Simulation summary

compound, case, theory, remark, nuclear quadrupole coupling constant C_Q of ¹⁷O [MHz]
amorphous phase of In-Ga-Zn-O with 2:2:1 cation stoichiometry, "O atom (bonded to 2 In and 1 Ga; 3.05 Å from the defect) at interstitial H (charge -1; as a hydroxyl; nearest metals Ga at 2.3 Å, In at 2.4 Å, In at 2.4 Å, Zn at 2.5 Å and Ga at 2.5 Å)", LAK on r²SCAN geometries, "such values missed their lab check; a learned potential made the glass; it may ionize in a larger cell; metals trap two of the electrons, and in HSE06 such forms are almost never as stable as charge +1", 3.19